Calculations on the band of the Hf-O stretch of O bonded to two Hf (mixed with the antisymmetric Hf-O stretch of O bonded to three Hf; skeletal bend at Hf bonded to Cl and four O; one mode per cell) at the reacting site after the step O-H* + (O)2HfCl2* → (O)3HfCl* + HCl (earlier: HfCl4 binds at O-H and loses Cl as HCl, then the grafted group loses Cl as HCl to another O-H; one surface proton had also moved) on hydroxylated monoclinic HfO2(001), with 7.6 bridging OH per nm² (1.1 nm² cell) with r²SCAN+rVV10 (remark: such values missed their lab check in r2SCAN+rVV10; the product may have lower forms; less sure, as it couples to atoms that were held) yield a harmonic wavenumber of 553 cm-1.
Calculations on the Mg_Al–C_O center in α-Al₂O₃ (charge 0, C1 symmetry, local vibrational mode: the only one) with r2SCAN (remark: its lab check passed, but had no case like this) yield a harmonic wavenumber of 934 cm-1 and a harmonic wavenumber (¹³C in place of ¹²C at the defect's C) of 908 cm-1.